First-principles data

With DFT-LDA, we obtain for SnGe5P6 [Cm] an average DOS within approximately ±0.4 eV of the Fermi level of 0.079 states/eV per atom.